single N adatom on clean tetragonal W2N(001) (β-Mo2N structure) / rev-vdW-DF2 (remark: not checked against measurements; the adatom is metastable, as it's lower once it enters or rearranges the surface; the surface is metastable, as it has a lower form) / adsorption energy from the free atom (negative if bound) -6.087 eV
single Ru adatom on Cu(111) with 0.25 ML Ge substituted into the top layer / RPBE (remark: the same calculation in r2SCAN+rVV10 missed its lab check on metal adatoms; functionals disagree on its spin; the added element's arrangement is assumed) / adsorption energy from the free atom (negative if bound) -3.025 eV